According to r2SCAN-L, hexagonal C$_2$GaGeMo$_4$ in P-6m2 has a N(E) within ~0.2 eV of E$_F$ of 0.553 states/eV per atom.